| Crystal | Space group | Case | Theory | Remark | Nearest-neighbor P-Te distance (charge state +3) [Å] |
|---|---|---|---|---|---|
| Mg3CdTe4 | P-43m | interstitial P, an ordered alloy | r2SCAN+rVV10 | the guest may have taken a host atom's site | 2.61 |